First-principles data

ZnFe$_{3}$Ga$_{28}$N$_{32}$(10-10) surface [P3m1], slab: large
functional: RPBE
hydrogen adsorption energy calculated with the RPBE functional: -2.32 eV
chlorine adsorption energy calculated with the RPBE functional: -0.74 eV
RPBE adsorption energy difference E$_{ads}$(H) − E$_{ads}$(Cl): -1.59 eV

Ti$_{2}$Al$_{4}$C$_{5}$(0001) surface [R-3m]
functional: RPBE
hydrogen adsorption energy calculated with the RPBE functional: -0.18 eV